First-principles data

transition state of the gas-phase ligand exchange Cu(P(CH3)3)(acac) + AlCl3 → Cu(P(CH3)3)Cl + Al(acac)Cl2, singlet path; acac: acetylacetonate by ωB97X-D3(BJ) → modulus of the imaginary frequency ω‡ 106 cm-1, Hirshfeld charge of the first reactant fragment 0.42 e
gas-phase ligand-exchange TS for WH₂(O)Cl₂ + SiH₄ → WH₃(O)Cl + SiH₃Cl, on the singlet surface by ωB97X-V → modulus of the imaginary frequency ω‡ 293 cm-1, r(W–Si) for the extra bond linking the two reactants 3.07 Å, Mayer bond order for the additional inter-reactant W-Si bond 0.22, Hirshfeld charge of the first reactant fragment -0.08 e